First-principles data

formula	system	functional	remark	¹⁷O NMR quadrupolar coupling parameter C_Q [MHz]
amorphous Ga-Zn mixed oxide with a molar Ga-to-Zn ratio of 5:1	O atom (bonded to 2 Ga; 2.85 Å from the defect) at interstitial H (charge -1; as H on metal; nearest metals Ga at 1.5 Å, Ga at 2.0 Å, Ga at 3.2 Å, Zn at 3.3 Å and Ga at 3.6 Å)	LAK on r2SCAN geometries	such values missed their lab check; a learned potential made the glass; usually not the lowest form at this charge; includes a lasting rearrangement of the glass	-4.75
a-InGaZnO₄ model prepared by cooling at 270 K/ps	O atom (bonded to 2 In and 1 Ga at 1.91 to 2.10 Å), defect-free, melt-quenched sample 4	HSE06 on r2SCAN geometries	such values missed their lab check; a learned potential made the glass	5.13